HSE06 at r2SCAN's lattice gives a Sc_Si-F_i pair in 4H-silicon carbide (P6_3mc) (4H polytype, 0 charge state, C1 symmetry) a fluorine–carbon bond distance in the defect center of 1.410 Å.